The C(Si)–Sc(Si) center in 4H-SiC [P6₃mc] (4H polytype, charge 0, Cs symmetry) was studied in HSE06 at r2SCAN's lattice, where its minimum C-C bond distance at the defect site equals 1.412 Å.